DFT results

Calculations on interstitial oxygen near the interface between amorphous SiO2 and amorphous InGaZnO4 in model 2 (a-InGaZnO4, distance to interface 2 = 4.0 Å, q = +2: bonds to 2 In + 1 Zn, q = -2: bonds to 2 In + 1 Zn) with TASK (remark: one site in one model; the glass itself may hold the carrier; the defect moves or rebonds away from this site; the same calculation in HSE06 missed its lab check) yield a (+1/0) charge transition level above the a-InGaZnO4 VBM of 0.14 eV.